{"formula": "KHgAu(CN)₃", "sg": "C2/m, #12", "xc": "r2SCAN, on the structure from r2SCAN+rVV10, of the electrons alone, at long wavelengths", "refractive index n (r2SCAN)": 1.838, "birefringence Δn (r2SCAN)": 0.114}
{"formula": "Y₂Mn₃P₂O₂", "sg": "Cmcm, #63", "xc": "r2SCAN+rVV10", "magnetic moment [Bohr magnetons per atom]": 0.02}
{"formula": "CsEu₂Br₄Cl", "sg": "I4/mcm, #140", "xc": "PBE0", "Eg^PBE0 [eV]": 4.04}
{"formula": "PtRhO4", "sg": "Cmmm", "xc": "r²SCAN", "enthalpy of formation [eV atom⁻¹]": -0.78}